{"compound": "AlNb2MoC3", "space_group": "R3m, no. 160", "method": "DFT-r2SCAN", "volume [Å3/atom]": 12}
{"compound": "B2 LaP", "method": "DFT-r2SCAN", "mean density of states in a window of roughly ±0.2 eV centred on EF [states/eV per atom]": 0.264}